[PBE0-D3(BJ)//ωB97X-D3(BJ)] the gas-phase ion-pair formation e⁻ + SnClI2 → SnClI⁺ + I⁻ + e⁻ (remark: not checked against measurements): reaction threshold energy from thermochemistry at 0 K = 7.19 eV
[B2GP-PLYP-D3(BJ)//ωB97X-D3(BJ)] gas-phase dissociative ionization e⁻ + MoCpCl(CO) → MoCl(CO) + Cp⁺ + 2 e⁻ (remark: not checked against measurements): reaction threshold energy from thermochemistry at 0 K = 12.29 eV
[B2GP-PLYP-D3(BJ)//ωB97X-D3(BJ)] gas-phase dissociative ionization e⁻ + SeMe(NHMe) → SeMe⁺ + NHMe + 2 e⁻ (remark: not checked against measurements): reaction threshold energy from thermochemistry at 0 K = 10.99 eV
[ωB97M-V//ωB97X-D3(BJ)] loss of Br⁻ from CF2ClBr on gas-phase electron attachment to leave neutral CF2Cl (remark: not checked against measurements): reaction threshold energy from thermochemistry at 0 K = -0.49 eV